DFT-HSE06 gives chlorine hopping between interstitial positions in carbon (C) (Fd-3m, no. 227) (path: the lowest for long-range travel, charge +1) (remark: the same calculation in r2SCAN missed its lab check) a lowest principal component of the activation elastic dipole tensor, transition state minus the orientation average of the ground state (positive if the crystal expands) of -25.1 eV, an intermediate principal value of the saddle-point elastic dipole tensor relative to the orientation-averaged ground state (positive = expansive) of -3.0 eV and a largest principal value of the saddle-point elastic dipole tensor relative to the orientationally averaged ground-state dipole tensor (positive for lattice expansion) of 27.9 eV.